formula & system & functional & remark & result \\
\hline
hydroxyl-covered (0001) face of alpha-Al₂O₃ with 15.3 bridged OH groups/nm² & band of the O-H stretch of OH bonded to two Al (the higher in wavenumber of 2 such; 2 modes per cell) at the reacting site before the step O-H* + RuCp2 → O-Ru(C5H5)* + CpH, 1.4 nm² cell & DFT-PBEsol & - & average length of the bonds undergoing the stretching vibration 0.968 Å \\
hydroxylated monoclinic HfO₂(1̄11) slab carrying 2.3 bridging and 2.3 terminal OH groups per square nanometer & band of the Hf-O stretch of O bonded to Hf and Mo (mixed with the antisymmetric Hf-O stretch of O bonded to three Hf and Mo; Mo-O stretch of O bonded to three Hf and Mo; one mode per cell) at the reacting site before the step O-MoO2Cl* + H2O → O-MoO2(OH)* + HCl (earlier: MoO2Cl2 binds at O-H and loses Cl as HCl), 1.3 nm² cell & r2SCAN+rVV10 & - & average length of the bonds undergoing the stretching vibration 2.197 Å; Cartesian harmonic force constant k coupling the two atoms along their bond 2.7 eV/Å² \\
(101) surface of α-cristobalite SiO₂ with 4.9 Q³ silanols/nm² & band of the antisymmetric Si-O stretch of O bonded to two Si (one mode per cell) at the reacting site before the step O-SiMe3* + [AlMe2(OiPr)]2 → O-Al2Me3(OiPr)2* + SiMe4 (earlier: SiMe3(NMe2) binds at O-H and loses NMe2 as HNMe2), 1.6 nm² cell & DFT-PBEsol & - & average length of the bonds undergoing the stretching vibration 1.637 Å \\
H₂S-covered zinc-blende ZnS(110) (one molecule per topmost Zn, degree of dissociation into SH and H equal to 1/3) & band of the symmetric C-H stretch of CH3 bonded to Si (3 modes per cell) at the reacting site after the step S-H* + SiMe3(NMe2) → S-SiMe3* + HNMe2, 1.2 nm² cell & DFT-PBEsol & the product may have lower forms & average length of the bonds undergoing the stretching vibration 1.104 Å \\
bare Mo(110) & band of the symmetric Mo-Si stretch of SiH bonded to three Mo (one mode per cell) at the reacting site before the step SiH3* → SiH2* + H* (earlier: SiH4 dissociates at its bond to H), 1.1 nm² cell & r2SCAN+rVV10 & - & average length of the bonds undergoing the stretching vibration 2.536 Å; Cartesian harmonic force constant k coupling the two atoms along their bond 5.2 eV/Å² \\
(101̄0) surface of AlN with one NH₂ group bonded to each outermost aluminum and one hydrogen atom to each outermost nitrogen & band of the Al-N stretch of NH2 bonded to Al and Hf (mixed with the antisymmetric Al-N stretch of NH bonded to three Al; one mode per cell) at the reacting site after the step N-H* + HfCl4 → N-HfCl3* + HCl, 0.9 nm² cell & rev-vdW-DF2 & the product may have lower forms & average length of the bonds undergoing the stretching vibration 1.915 Å \\
Si(100)-(2×1) with coadsorbed NH₂ and H (one pair per dimer, all NH₂ along one edge of the dimer row) & band of the Si-N stretch of NH2 bonded to Si (2 modes per cell) at the reacting site after the step N-H* + HfCl4 → N-HfCl3* + HCl, 1.2 nm² cell & r2SCAN+rVV10 & the product may have lower forms & average length of the bonds undergoing the stretching vibration 1.745 Å; Cartesian harmonic force constant k coupling the two atoms along their bond 19.8 eV/Å² \\
amorphous InGaZnO₄ with 6.9 OH/nm² & band of the symmetric C-H stretch of CH3 bonded to C (3 modes per cell) at the reacting site before the step O-H* + O-SiH2(NHtBu)* → (O)2SiH2* + tBuNH2 (earlier: SiH2(NHtBu)2 binds at O-H and loses NHtBu as tBuNH2), 1.2 nm² cell & rev-vdW-DF2 & one small patch, and a learned potential made the glass & average length of the bonds undergoing the stretching vibration 1.104 Å \\
β-Si3N4(0001) with 6.0 NH2 and 6.0 NH per nm² & band of the antisymmetric Si-N stretch of NH2 bonded to two Si (mixed with the bend of NH bonded to two Si; 2 modes per cell) at the reacting site after the step N-MoF5* + N2H4 → N-MoF4(NHNH2)* + HF (earlier: MoF6 binds at N-H and loses F as HF; one surface proton had also moved), 1.5 nm² cell & rev-vdW-DF2 & the product may have lower forms & average length of the bonds undergoing the stretching vibration 1.833 Å \\
bare Rh(111) & band of the antisymmetric N-C stretch of CH3 bonded to N (mixed with the rock of CH3 bonded to N; the higher in wavenumber of 2 such; one mode per cell) at the reacting site before the step NMe2* + H* → HNMe2 (earlier: HNMe2 dissociates at a bond to H), 1.0 nm² cell & DFT-PBEsol & - & average length of the bonds undergoing the stretching vibration 1.460 Å \\
bare Ru(0001) & band of the symmetric W-F stretch of F bonded to Ru and W (one mode per cell) at the reacting site before the step WF5* → WF4* + F* (earlier: WF6 dissociates at its bond to F), 1.0 nm² cell & rev-vdW-DF2 & - & average length of the bonds undergoing the stretching vibration 1.984 Å \\
W(110)-(2×1)-O with O in threefold hollows at half-monolayer coverage & band of the Si-O stretch of O bonded to Si and three W (mixed with the symmetric W-O stretch of O bonded to Si and three W; one mode per cell) at the reacting site after the step SiMe3(NMe2) → SiMe3* + NMe2*, 1.1 nm² cell & DFT-PBEsol & the product may have lower forms & average length of the bonds undergoing the stretching vibration 1.741 Å \\
bare iridium (111) substrate & band of the antisymmetric C-H stretch of CH3 bonded to Al and Ir (the higher in wavenumber of 2 such; one mode per cell) at the reacting site before the step Cl* + AlMe2* → AlMe2Cl (earlier: AlMe2Cl monomer dissociates at its bond to Cl), 1.0 nm² cell & r2SCAN+rVV10 & - & average length of the bonds undergoing the stretching vibration 1.092 Å; Cartesian harmonic force constant k coupling the two atoms along their bond 30.4 eV/Å² \\
bare aluminum (111) substrate & band of the Al-N stretch of N bonded to Al and two C (mixed with the symmetric N-C stretch of CH3 bonded to N; one mode per cell) at the reacting site after the step Hf(NMe2)4 → Hf(NMe2)3* + NMe2*, 1.1 nm² cell & r2SCAN+rVV10 & the product may have lower forms & average length of the bonds undergoing the stretching vibration 1.841 Å; Cartesian harmonic force constant k coupling the two atoms along their bond 14.4 eV/Å²; proportion of the band due to the named motion 62 % \\
Ge(100)-(2×1) with coadsorbed SH and H (one pair per dimer, all SH along one edge of the dimer row) & band of the S-H stretch of SH bonded to Ge (one mode per cell) at the reacting site before the step S-H* + HfCl4 → S-HfCl3* + HCl, 1.3 nm² cell & r2SCAN+rVV10 & - & average length of the bonds undergoing the stretching vibration 1.345 Å; Cartesian harmonic force constant k coupling the two atoms along their bond 25.1 eV/Å² \\